Calculated properties

formula, symmetry, case, method, remark, magnetic moment per atom [μB per atom]
Co₅Rh₂, "R3̄m, rhombohedral", "(112̄0) facet, 5.1 Å thick layer", r2SCAN, -, 1.65
SnFeMn₂, "F4̄3m, cubic", "(110) facet, 8.4 Å thick layer", rMS-RPBEl, -, 2.52
Er₂O₂Se, "P3̄m1, trigonal", "(112̄0) facet, 3.7 Å thick layer", PBEsol, -, 1.20
NbW3Co8, P-4m2, -, r2SCAN, -, 1.31
Ni₇PdFe₄, "Cmmm, orthorhombic", -, HSE06, -, 1.50
CuPt₂Co₂, "Imm2, orthorhombic", "(110) facet, 8.5 Å thick layer", r2SCAN, -, 0.93
Al₂Zn₂FeMn₃, "Fmmm, orthorhombic", -, r2SCAN-L, -, 1.33
NiPtCo₄Fe₄, "Amm2, orthorhombic", "(010) facet, 7.2 Å thick layer", BLYP, -, 1.87
In₂IrO₆, "P4₂/mnm, tetragonal", "(001) facet, 9.8 Å thick layer", LDA, -, 0.00
Hg₂U, "P6/mmm, hexagonal", "(101̄0) facet, 4.4 Å thick layer", LDA, -, 1.18
Ni₃PdPtFe₅, "Amm2, orthorhombic", "(010) facet, 5.4 Å thick layer", PBEsol, -, 1.76
CoIr₂Ru, "Cm, monoclinic", -, PBEsol, doubtful, 0.35